transition-state theory on rev-vdW-DF2//r2SCAN+rVV10 gives the reaction [C4H10N]* + Mo(CO)6 → [C4H10N]Mo(CO)5* + CO at a full inhibitor layer of butylamine (bound by BuNH2 → C4H10N* + ½ H2; 5.6 per nm²), less one molecule per cell, on bare TiN(100) surface (1.78 nm² surface unit cell, gas-phase pressure of 10 Pa) (remark: not checked against measurements; from a constrained structure, not a true saddle; with estimated vibrations) an Arrhenius parameter Ea for the rate constant from the adsorbed state at 250 °C of 1.77 eV, a log10(k/s⁻¹) from the adsorbed state at 250 °C of -3.9, a log10 kr (reverse reaction, kr in s⁻¹) at 250 °C of 3.5 and a log10 of the reaction probability per surface collision at 250 °C of -22.5. transition-state theory on HSE06-D3(BJ)//r2SCAN+rVV10 gives the reaction O-H* + Hf(NO3)4 → O-Hf(NO3)3* + HNO3 at a full inhibitor layer of butanethiol (bound by BuSH + OH* → C4H9S* + H2O; 3.3 per nm²), less one molecule per cell, on amorphous HfO2 with 6.7 OH per nm² (1.19 nm² cell, gas at 10 Pa) (remark: not checked against measurements; a higher saddle may lie on the way; an unconfirmed saddle; one patch of a glass that a learned potential made; with estimated vibrations) an Arrhenius parameter Ea for the rate constant from the adsorbed state at 250 °C of 0.43 eV, a log10(k/s⁻¹) from the adsorbed state at 250 °C of 9.0 and a log10 of the reaction probability per surface collision at 250 °C of 0.0. transition-state theory on r2SCAN+rVV10 predicts that the reaction Hf(OiPr)4 → C12H27HfO4* + H* (by C-H scission; Hf(OiPr)4 = tetraisopropoxohafnium) on clean platinum (111) surface (1.67 nm² surface unit cell, gas-phase pressure of 10 Pa) (remark: this method missed its lab check on sticking probabilities; its electronic state is in doubt) has an Arrhenius parameter Ea for the rate constant from the adsorbed state at 250 °C of 0.32 eV, a log10 of the attempt frequency for reaction from the adsorbed state in s⁻¹ at 250 °C of 14.0, a log10(k/s⁻¹) from the adsorbed state at 250 °C of 10.9, a log10 kr (reverse reaction, kr in s⁻¹) at 250 °C of 6.2 and a log10 of the reaction probability per surface collision at 250 °C of 0.0. transition-state theory on optB88-vdW//r2SCAN+rVV10 gives the reaction Si-H* + RuCp2 → Si-Ru(C5H5)* + CpH (RuCp2 = bis(cyclopentadienyl)ruthenium) on Si-H/NH-terminated β-Si3N4(0001) (6.0 and 6.0 nm⁻², respectively) (1.50 nm² surface unit cell, gas-phase pressure of 10 Pa) (remark: r2SCAN+rVV10 missed its lab check on sticking probabilities; a lower path may exist) an Arrhenius parameter Ea for the rate constant from the adsorbed state at 250 °C of 2.42 eV, a log10(k/s⁻¹) from the adsorbed state at 250 °C of -10.7, a log10 kr (reverse reaction, kr in s⁻¹) at 250 °C of 8.2 and a log10 of the reaction probability per surface collision at 250 °C of -21.4. transition-state theory on optB88-vdW//r2SCAN+rVV10 predicts that the reaction Ru(EtCp)2 → C14H17Ru* + H* (by C-H scission; Ru(EtCp)2 = bis(ethylcyclopentadienyl)ruthenium) at a full inhibitor layer of butanethiol (bound by BuSH → C4H9S* + ½ H2; 5.9 per nm²), less one molecule per cell, on clean copper (100) surface (1.01 nm² surface unit cell, gas-phase pressure of 10 Pa) (remark: not checked against measurements; a higher saddle may lie on the way; crowded by its periodic images; the reference layer relaxed to a lower form; with estimated vibrations) has an Arrhenius parameter Ea for the rate constant from the adsorbed state at 250 °C of 2.20 eV and a log10(k/s⁻¹) from the adsorbed state at 250 °C of -7.6. transition-state theory on r2SCAN+rVV10 predicts that the reaction O-H* + HfCl4 → O-HfCl3* + HCl at a full inhibitor layer of (dimethylamino)dimethyl(3,3,3-trifluoropropyl)silane (bound by SiMe2(C2H4CF3)(NMe2) + H* → SiC5H10F3* + C2H7N; 2.1 per nm²) on a-SiO2 with a surface OH coverage of 4.1 per nm² (1.45 nm² surface unit cell, gas-phase pressure of 10 Pa) (remark: not checked against measurements; one patch of a glass that a learned potential made; the slab has a lower form; with estimated vibrations) has an Arrhenius parameter Ea for the rate constant from the adsorbed state at 250 °C of 0.86 eV, a log10 of the attempt frequency for reaction from the adsorbed state in s⁻¹ at 250 °C of 13.1, a log10(k/s⁻¹) from the adsorbed state at 250 °C of 4.8, a log10 kr (reverse reaction, kr in s⁻¹) at 250 °C of 10.8 and a log10 of the reaction probability per surface collision at 250 °C of -6.0. transition-state theory on rev-vdW-DF2//r2SCAN+rVV10 gives the reaction HfCp(NMe2)3 → C11H22HfN3* + H* (by C-H scission; HfCp(NMe2)3 = (cyclopentadienyl)tris(dimethylamido)hafnium) at a full inhibitor layer of benzenethiol (bound by PhSH → C6H5S* + ½ H2; 1.9 per nm²) on clean ruthenium (0001) surface (1.57 nm² surface unit cell, gas-phase pressure of 10 Pa) (remark: not checked against measurements; the inhibitors move aside, over an unknown barrier; with estimated vibrations) an Arrhenius parameter Ea for the rate constant from the adsorbed state at 250 °C of 1.06 eV, a log10(k/s⁻¹) from the adsorbed state at 250 °C of -1.9, a log10 kr (reverse reaction, kr in s⁻¹) at 250 °C of 7.2 and a log10 of the reaction probability per surface collision at 250 °C of -14.7. transition-state theory on optB88-vdW//r2SCAN+rVV10 gives the reaction O-H* + Ru(chd)(CO)3 → O-Ru(CO)3(chd·H)* (Ru(chd)(CO)3 = tricarbonyl(1,3-cyclohexadiene)ruthenium) on amorphous WO3 with 4.1 OH per nm² (a model of tungsten's native oxide) (1.46 nm² cell, gas at 10 Pa) (remark: r2SCAN+rVV10 missed its lab check on sticking probabilities; a higher saddle may lie on the way; one patch of a glass that a learned potential made) an Arrhenius parameter Ea for the rate constant from the adsorbed state at 250 °C of 0.73 eV, a log10(k/s⁻¹) from the adsorbed state at 250 °C of 4.8, a log10 kr (reverse reaction, kr in s⁻¹) at 250 °C of 5.2 and a log10 of forward reaction events per site per second at 250 °C, disregarding the reverse reaction of -1.4. transition-state theory on rev-vdW-DF2//r2SCAN+rVV10 predicts that the reaction [C4H9S]* + Ru(EtCp)2 → EtCp* + [C4H9S]Ru(EtCp) (Ru(EtCp)2 = bis(ethylcyclopentadienyl)ruthenium) at a full inhibitor layer of butanethiol (bound by BuSH + OH* → C4H9S* + H2O; 5.8 per nm²), less one molecule per cell, on hydroxyl-covered hexagonal La2O3(0001) (OH coverage 10.0 nm⁻²) (1.20 nm² surface unit cell, gas-phase pressure of 10 Pa) (remark: not checked against measurements; from a constrained structure, not a true saddle; other bonds change too; the slab has a lower form; the surface has many forms, and lower ones may exist; with estimated vibrations) has an Arrhenius parameter Ea for the rate constant from the adsorbed state at 250 °C of 6.54 eV, a log10(k/s⁻¹) from the adsorbed state at 250 °C of -50.2 and a log10 of the reaction probability per surface collision at 250 °C of -62.5. transition-state theory on rev-vdW-DF2//r2SCAN+rVV10 gives the reaction [C4H9S]* + HfCl4 → Cl* + [C4H9S]HfCl3 at a full inhibitor layer of butanethiol (bound by BuSH → C4H9S* + ½ H2; 5.7 per nm²), less one molecule per cell, on clean iridium (111) surface (1.59 nm² surface unit cell, gas-phase pressure of 10 Pa) (remark: not checked against measurements; from a constrained structure, not a true saddle; the top may be a constrained point on the way into the layer; with estimated vibrations) an Arrhenius parameter Ea for the rate constant from the adsorbed state at 250 °C of 1.63 eV, a log10(k/s⁻¹) from the adsorbed state at 250 °C of -2.2 and a log10 of the reaction probability per surface collision at 250 °C of -14.0. transition-state theory on optB88-vdW//r2SCAN+rVV10 gives the reaction Mo(CO)6 → Mo(CO)5* + CO* on W(110), with half a layer of O in threefold hollows (2×1) (1.13 nm² cell, gas at 10 Pa) (remark: r2SCAN+rVV10 missed its lab check on sticking probabilities; a bond of the adsorbed molecule is much longer than in the gas) an Arrhenius parameter Ea for the rate constant from the adsorbed state at 250 °C of 0.30 eV, a log10(k/s⁻¹) from the adsorbed state at 250 °C of 9.4 and a log10 of forward reaction events per site per second at 250 °C, disregarding the reverse reaction of 1.4. transition-state theory on r2SCAN+rVV10 gives the reaction MoH2(C5H5)* + H2 → MoH3(C5H5)* + H* (with that H on an atom that held the fragment) on amorphous Al2O3 with 7.2 OH per nm², carrying the product of O-H* + MoCp2H2 → O-MoH2(C5H5)* + CpH (1.11 nm² surface unit cell, gas-phase pressure of 10 Pa) (remark: not checked against measurements; one patch of a glass that a learned potential made; the slab has a lower form) an Arrhenius parameter Ea for the rate constant from the adsorbed state at 250 °C of 1.05 eV, a log10 of the attempt frequency for reaction from the adsorbed state in s⁻¹ at 250 °C of 10.3, a log10(k/s⁻¹) from the adsorbed state at 250 °C of 0.2, a log10 kr (reverse reaction, kr in s⁻¹) at 250 °C of 9.0 and a log10 of forward reaction events per site per second at 250 °C, disregarding the reverse reaction of -7.2.